Computed values

Crystal; Case; Method; Remark; Result
amorphous HfO2 with 6.7 OH per nm²; reaction Ge2H6 → GeH3* + GeH3*, 1.19 nm² cell; ωB97M-V//r²SCAN+rVV10; "not checked against measurements; one patch of a glass that a learned potential made"; E(adsorbed products) − E(separated reactants), with the surface annealed -0.08 eV
bare TiN(100) surface; reaction Ru(acac)2(CO)2 → Ru(acac)(CO)2* + acac* (Ru(acac)2(CO)2 = bis(acetylacetonato)dicarbonylruthenium), supercell area of 1.78 nm²; rev-vdW-DF2//r²SCAN+rVV10; not checked against measurements; ΔE, separated reactants → adsorbed products -3.51 eV
methylated amorphous SiO2 with 2.8 × 10¹⁴ Si-CH3/cm² and 1.4 × 10¹⁴ OH/cm² (SiOCH model); "reaction O-H* + Cu(hfac)2 → O-Cu(hfac)* + Hhfac (Cu(hfac)2 = bis(hexafluoroacetylacetonato)copper) at a full inhibitor layer of (dimethylamino)trimethylsilane (bound by SiMe3(NMe2) + H* → SiC3H9* + C2H7N; 0.7 per nm²), supercell area of 1.45 nm²"; r²SCAN+rVV10; "not checked against measurements; one patch of a glass that a learned potential made; the slab may have a lower form"; reaction energy from the separated reactants to the separated products 1.11 eV